Simulation summary

Task: estimate the r2SCAN+rVV10 result for CF2 adsorbed on Mo(110), with half a layer of O in threefold hollows (2×1) (coverage 0.89 per nm², intact).
Answer: shortest bond from adsorbate F to surface Mo 2.40 angstrom, shortest bond from adsorbate C to surface Mo 2.11 angstrom and maximum adsorption-induced C–F bond length change 0.131 angstrom

Task: estimate the vdW-DF2 result for HfF₄/β-Mo₂N(001) (clean surface) (molecularly adsorbed at 0.69 per nm²) (remark: the surface is metastable, as it has a lower form).
Answer: shortest bond from adsorbate F to surface Mo 2.25 angstrom